We ran PW6B95-D3(BJ)//ωB97X-D3(BJ) on the product complex of the gas-phase reaction Si(OCH3)3(CH2CH2CH3) + SiF(OH)(OSiH3)2 → Si(OCH3)2(CH2CH2CH3)(OSiF(OSiH3)2) + CH3OH (singlet; second reactant: a molecular model of a silanol beside a fluoride; surface modeled: silica) (remark: not checked against measurements) and found that its H_rel (298 K, separated reactants as zero) is -74.2 kJ mol⁻¹.
We ran scalar-relativistic PBE0 on an isolated pair of neutral S and Cs atoms (lowest electronic state found, head-on collision, by centre-of-mass energy) (remark: not checked against measurements) and found that its apsis of the collision at 1000 eV is 0.585 angstrom and its apsis of the collision at 3000 eV is 0.3934 angstrom.
We ran r2SCAN+rVV10 on polar o-ZrO₂ with 3.12% of the cations replaced by Sr and 1.56% of the O sites left vacant as compensation ((111) epitaxial film, -1% biaxial strain, alloy modeled by one Zr₃₁SrO₆₃ SQS) and found that its volumetric mass density is 6.030 g/cc and its effective IR-active phonon frequency is 308 cm^-1.
We ran r2SCAN-D4//ωB97X-D3(BJ) on the polar dissociation of an isolated CHI₂ molecule to CHI⁺ and I⁻ by electron impact (remark: not checked against measurements) and found that its thermodynamic threshold energy at 0 K is 8.14 eV.